Calculated properties

- rock-salt MgO with 4 Y for Mg and 2 Mg vacancies in 16 formula units, lowest arrangement found, stress-free, space group C2: HSE06 on r2SCAN+rVV10 geometries (remark: not checked against measurements) calculated electronic band gap 5.60 eV
- titanium trialuminide (space group I4/mmm, tetragonal), single additional Ti atom, on the Al sublattice, displacing the host Al, D0_22 type: r2SCAN + dilute-defect thermodynamics (remark: not checked against measurements; a host atom left its site as it relaxed; may not be converged with the cell's size) effective energy of formation of the defect at low temperature, stoichiometric crystal 4.21 eV
- silicon carbide (space group F-43m, cubic), Si-site Cu at the Si core of the 90° Lomer dislocation, Burgers vector 1/2⟨110⟩, line along ⟨110⟩, glide plane (001), core structure: 5/7 ring, one defect per 12.3 Å of line: HSE06 on r2SCAN geometries (remark: the same calculation in r2SCAN missed its lab check in Si; the crystal between the cell's cores is strongly sheared) E_b to the dislocation (E_b > 0 attractive), E_F at midgap, q_core = -1, q_bulk = 0 1.24 eV, defect–dislocation interaction energy at defect charge q = +1, with attraction counted as positive 1.78 eV, defect–dislocation interaction energy at defect charge q = 0, with attraction counted as positive 1.11 eV, defect–dislocation interaction energy at defect charge q = -1, with attraction counted as positive 1.51 eV, defect–dislocation interaction energy at defect charge q = -2, with attraction counted as positive 1.48 eV
- alpha-Bi2Te3, iridium substitutional on bismuth, Δμi = 0 for all elements, relative to the elemental phases: HSE06 (remark: a hybrid suits this metal reservoir poorly; not checked against measurements) formation energy (E_F = E_g/2) 0.36 eV, ground-state defect charge for E_F − E_V = E_g/2 0.00 e, formation energy at the VBM for charge state 0 0.36 eV
- β-Si3N4 (0001) surface without adsorbates, surface N atom (bonded to 2 Si, and to Si of the adsorbate; 0.2 Å below the adsorbate-free surface's top heavy atom) beside reacted SiH3(NiPr2) (split into C6H14NSi (on N and Si), H (on Si) and 2 × H (on N)), adsorption density 0.67 nm⁻²: r2SCAN ΔSCF on r2SCAN+rVV10 geometries (remark: its lab check passed, but had no case like this; the surface is metastable, as it has a lower form; other products may be lower) N 1s BE (vs. E_vac of the adsorbate-free surface, one-point calibration to experiment) 402.79 eV, ΔBE(N 1s) vs. the substrate peak 0.15 eV, ΔBE_initial(N 1s) vs. substrate peak 0.15 eV, final-state relaxation term in BE(N 1s) − BE(substrate N 1s) 0.00 eV
- carbon (space group Fd-3m, cubic), Zr_C center, charge -1, spin 1/2, about D2d symmetry, nucleus: C with 4 C at 1.48 to 1.57 Å, 2.61 Å from the atom with the most spin, mean of 8 alike: PBEsol on HSE06 geometries A_iso(¹³C) 57.2 MHz, b(¹³C) (where A∥ = a + 2b) 0.81 MHz, Voronoi spin population of the atom 0.015 electrons
- α-cristobalite SiO2(101) slab with 4.9 single Si–OH groups per square nanometer of surface, reaction O-H* + ZrCp(NMe2)3 → O-Zr(NMe2)3* + CpH (first ligand exchange), computational cell spanning 1.63 nm^2: rev-vdW-DF2//r2SCAN+rVV10 (remark: r2SCAN+rVV10 missed its lab check on barriers; a barrierless path may exist; a higher saddle may lie on the way; other bonds change too) reverse energy barrier from the product state before desorption 1.30 eV
- Si0.5Ge0.5(100), with OH on each dimer's Si and H on its Ge, on alternate sides of the row, C atom (in C2H4; bonded to 2 H and C, and to Ge of the surface) of reacted C2H4 (inserted into a surface Ge-Si bond), coverage 0.82 per nm²: HSE06 ΔSCF on r2SCAN+rVV10 geometries (remark: one random arrangement of the alloy; other products may be lower) C 1s BE (vs. E_vac of the adsorbate-free surface, one-point calibration to experiment) 288.58 eV
- alpha-germanium, S_Ge–H_i, C3v-symmetric defect of charge +1, computed at the measured unit-cell dimensions: PBEsol (remark: the cell may be too small) bond length r(H–Ge) at the defect centre (64-site cell, one-point Brillouin-zone sampling) 1.544 Å, bond length r(S–H) at the defect centre (64-site cell, one-point Brillouin-zone sampling) 2.138 Å
- gaseous SiCpF, name: (cyclopentadienyl)fluorosilicon: binary-encounter-Bethe (BEB) theory on Hartree-Fock orbitals with an ωB97M-V threshold (remark: this method missed its lab check) peak total electron-impact ionisation cross-section 14.4 Å²
- reaction MoH2Cp2* → MoH2(Cp)* + (Cp)* on Mo(110) precovered with 1.7 (Cp) per nm², periodic surface cell of 1.75 square nanometres: rev-vdW-DF2 (remark: this method missed its lab check on clean surfaces' barriers; the clean surface was searched harder than the layer) difference in gas-referenced transition-state energy between the covered and clean surfaces (covered − clean) 0.46 eV
- atomic O on the Ru(10-11) surface, the most weakly bound atom of an adsorbed layer of 15.1 O atoms/nm² (10 per cell), with the others left on the surface, most stable site: rev-vdW-DF2 frequency ν of the softest of the three localized O modes with the host held fixed 279 cm^-1, O local vibrational mode (LVM) frequency, middle of three, host frozen 467 cm^-1, highest of the three vibrational frequencies of O (host atoms fixed) 575 cm^-1
- a-Ga-Zn-O (cation ratio Ga:Zn = 2:1), Ga atom (bonded to 4 O; to 5 O without the defect; 3.35 Å from the defect) at interstitial H (charge +1; as a hydroxyl; nearest metals Ga at 2.3 Å, Ga at 2.4 Å, Ga at 2.6 Å, Ga at 3.3 Å and Ga at 3.3 Å): LAK on r2SCAN geometries (remark: such values missed their lab check; a learned potential made the glass; the sign means little, as η is near 1) ⁷¹Ga NMR quadrupolar coupling parameter C_Q -19.7 MHz
- monoclinic zirconia, Cl_O–Mg_Zr, charge -2, spin 1/2, on the O site with 3 Zr at a mean 2.09 Å, about C1 symmetry, nucleus: Zr with 7 O at 2.05 to 2.29 Å, 3.29 Å from the atom with the most spin: PBEsol on HSE06 geometries (remark: hardly checked against measurements for such a metal; the orbital term is left out, and may be large; the isotropic part lacks core polarization) ⁹¹Zr dipolar hyperfine term T (A∥ = a_iso + 2T) -1.46 MHz
- HZO (space group Pc, monoclinic), Al_Zr–W_Hf, ordered alloy, lowest-energy configuration for each charge state: HSE06 (remark: its two charges lie on unlike sites or axes; not checked against measurements) acceptor ionization energy (0/1-) 3.77 eV, ∂(ε(0/-1) − E_VBM)/∂P 22 meV/GPa, pressure coefficient of E_C − ε(0/-1) -11 meV/GPa
- an In dangling bond (backed by two As and one O) near the interface of Al2O3 on In-terminated InAs(001), 0.7 Å into the InAs from interface 2, the lower cation-terminated (001) face of InAs against Al2O3, total charge 0, reaction: In• + NH3 → In-NH2 + H: HSE06 + transition-state theory with a kT/h prefactor (remark: one path at one site in one model; the released atom ends up bonded, not free; more than one step, with one saddle converged; a carrier stays in the bands, so the reacting atoms have another charge; not checked against measurements) log10 of the ZPE-corrected forward rate constant in s⁻¹ at 125 °C -13.5, log10 of the ZPE-corrected forward rate constant in s⁻¹ at 400 °C -2.5, decadic logarithm of the ZPVE-corrected rate constant of the reverse reaction in s⁻¹ at 125 °C 0.4, decadic logarithm of the ZPVE-corrected rate constant of the reverse reaction in s⁻¹ at 400 °C 5.7
- wurtzite gallium nitride (space group P6_3mc, hexagonal), Fe_Ga–Ge_Ga, charge 0, spin 2, about C1 symmetry, nucleus: Ga with 4 N at 1.92 to 1.96 Å, 3.15 Å from the atom with the most spin, the lower in isotropic coupling's size of 2 such: PBEsol on HSE06 geometries ⁶⁹Ga quadrupolar coupling constant C_Q -7.82 MHz, Voronoi spin population of the atom 0.013 electrons
- Pd2Al3 (space group P-3m1, trigonal), D5₁₃ structure, (0001)[-12-10] shear, all other stress components relaxed: r2SCAN (remark: the indices depend on the axes' setting, which may be turned 180° about c from the usual one) shear force per unit deformed area at 18.4% shear strain 10.2 GPa, shear force per unit deformed area at 18.8% shear strain 10.1 GPa, shear force per unit deformed area at 19.2% shear strain 9.76 GPa, shear force per unit deformed area at 21% shear strain 3.22 GPa
- gaseous RhH, name: rhodium monohydride: binary-encounter-Bethe (BEB) theory on G0W0 levels//ωB97X-D3(BJ) (remark: not checked against measurements) total electron ionization cross section at 10 eV 0.396 Å², total electron ionization cross section at 12 eV 1.26 Å², total electron ionization cross section at 15 eV 2.63 Å², total electron ionization cross section at 20 eV 4.36 Å², total electron ionization cross section at 30 eV 6.30 Å², total electron ionization cross section at 50 eV 7.59 Å²
- (0001) face of wurtzite-structure ZnO after hydroxylation, carrying 5.6 OH bridges per nm², C atom (in C2H5; bonded to 2 H and C, and to Zn of the surface) of reacted AlEt3 (split into C4H10Al (on O) and C2H5 (on Zn)), adsorption density 0.92 nm⁻²: HSE06 ΔSCF on r2SCAN+rVV10 geometries (remark: not checked against measurements; the slab has an unscreened polarization field; other products may be lower) C 1s binding energy minus that of C with bonds to 2 H, C and Al in triethylaluminium vapour -2.97 eV
- wurtzite AlN (space group P63mc), Ca on Al's site next to Mg on Al's site, charge -1, spin 1/2, about Cs symmetry, nucleus: Mg with 4 N at 2.00 to 2.08 Å, part of the defect, 2.08 Å from the atom with the most spin: r2SCAN on HSE06 geometries (remark: the isotropic part lacks core polarization) ²⁵Mg Fermi contact term a_iso 3.15 MHz, anisotropic ²⁵Mg hyperfine coupling constant b (A∥ = a + 2b) -0.30 MHz
- clean monoclinic HfO2(001) surface, O atom (bonded to C; 3.0 Å above the adsorbate-free surface's top heavy atom; one of 3 alike) of intact adsorbed Mo(CO)6, adsorption density 0.95 nm⁻²: r2SCAN+rVV10 (remark: the surface is metastable, as it has a lower form; a bond of the surface opens) d(O–C) 1.14 Å
- a-In-Ga-O (cation ratio In:Ga = 2:1), In atom (bonded to 6 O at 2.10 to 2.56 Å), pristine, quenched model 7: LAK on r2SCAN geometries (remark: such values missed their lab check, which had only other elements; a learned potential made the glass; the sign means little, as η is near 1) QCC C_Q for In-115 218 MHz
- gaseous MnCp(CO)(N2)⁻, doublet, anion of: carbonyl(cyclopentadienyl)(dinitrogen)manganese: ωB97X-D3(BJ) distance from the Mn centre to the nearest ligand C atom 1.766 Å, longest Mn–C distance from the central atom to a ligand 2.238 Å, central atom–ligand distance d(Mn–N) 1.815 Å, C–Mn–Cp bond angle 135 °, ∠C–Mn–N 93 °, cyclopentadienyl–manganese–nitrogen angle 132 °
- layered hexagonal ZnO with Ge donors on 4.17% of the cation sublattice and compensating metal-site vacancies on 4.17% of it, flat layers imposed, no applied stress, one SQS realization with cell contents Zn44Ge2O48: PBEsol (remark: not checked against measurements) relative energy with respect to the wurtzite phase 91.1 meV per formula unit
- cluster of 3 Ta atoms on a WS2 monolayer, minimum-energy configuration found, non-reacted with the surface: PBEsol (remark: the same calculation in r2SCAN+rVV10 missed its lab check; the intact adatom is only metastable; rests on an intact structure that is metastable against reacting with the surface) island binding energy per atom with respect to well-separated adatoms (> 0 if bound) 2.67 eV
- vitreous La2Hf2O7, reaction La-O + HF → La-F + H-O of one molecule with one La-O bond, attack at La in 8-fold O coordination, breaking a typical 2.55 Å bond to O, which has 1 Hf and 3 La nearest neighbors and bond angles of 90°, 102° and 103° with that bond: rev-vdW-DF2 on r2SCAN+rVV10 geometries (remark: the same calculation in r2SCAN+rVV10 missed its lab check on reaction energies; a learned potential made the glass; other bonds change too; the search is unsure in glasses with a metal; the molecule falls apart with no barrier; the attacked bond doesn't fully break) ΔE_r with respect to the isolated gas molecule and the empty glass host (exothermic if < 0) -0.23 eV
- YAl3N4 (space group Cm, monoclinic), vanadium-on-Al substitution, ordered alloy, Wyckoff position 2a, coordinated by 4 N at an average distance of 1.95 Å, chemical potentials referenced to the elemental phases: rev-vdW-DF2 with HSE06 band edges (remark: not checked against measurements) formation energy (E_F = E_g/2) 1.28 eV, ground-state defect charge for E_F − E_V = E_g/2 1 e
- C-doped antipolar Pbca ZrO2 (1.56% of anion sites) with charge-compensating vacancies on 1.56% of the O sites, Zr32CO62 periodic cell, no epitaxial constraint, relaxed lattice: PBEsol (remark: not checked against measurements) calculated electronic band gap (counting any defect levels) 2.24 eV
- bare (110) surface of NiAl, ordered monolayer of the carboxylic acid C13H26O2 (R-COOH → RCOO* + ½ H2, R = dodecyl), areal density 3.46 nm⁻², 2-molecule supercell: rev-vdW-DF2 (remark: not checked against measurements) per-molecule reaction energy ΔE_r (from the uncoated surface and gaseous reactant, ΔE_r < 0 favorable) -2.43 eV, reaction energy per unit area relative to the uncoated surface and gas-phase molecules (negative = favorable) -8.4 eV/nm², bare-substrate work function 4.89 eV
- amorphous phase of In-Ga-Zn-O with 1:3:2 cation stoichiometry, O atom (of a hydroxyl; neighbours Ga at 1.95 Å (which has 4 O), Zn at 2.00 Å (5 O), Zn at 2.22 Å (4 O); H at 1.003 Å; 1.0 Å from the defect) at interstitial H (charge +1; as a hydroxyl; nearest metals Ga at 2.3 Å, Zn at 2.4 Å, Zn at 2.5 Å, Zn at 2.7 Å and Ga at 2.9 Å): HSE06 ΔSCF on r2SCAN geometries (remark: a learned potential made the glass; includes a lasting rearrangement of the glass; without the cell's charged background, about 0.2 eV higher per unit of positive charge) O 1s XPS binding energy shift vs. the mean over O atoms in the defect-free film 1.72 eV
- V_Si(H)_2 complex in the near-interface region of Si2N2O on Si(001), at a depth of 3.5 Å in the Si from interface 1: HSE06 (remark: one site in one model; a broken-symmetry spin state; this method missed its lab check) A_iso(29Si) of the atom with the highest spin population, q = +1 -250.6 MHz